Computed values

Task: estimate the r2SCAN result for α-ferric oxide in No. 167.
Answer: mean Fe spin magnetic moment including the spin polarization it induces 4.6 Bohr magnetons

Task: estimate the r2SCAN result for ZrNi2Ir in P4/mmm.
Answer: bulk modulus B0 213 GPa